Simulation summary

formula  symmetry  system  functional  calculated smallest direct gap [eV]  experiment
HfZnO₃  #155  uniaxial [0001] strain of +1.5%  HSE  5.433  -
InS  P-6m2  at 1.5 GPa  PBE0  2.255  InS (β, orthorhombic) at ambient pressure: smallest direct gap 2.58 eV
rock-salt CsF  Fm-3m  -  r2SCAN+rVV10  6.086  -
ordered In₀.₅Ga₀.₅AlO₃  #8  biaxially strained by +1.5% in the (010) plane  GGA-PBE  2.717  -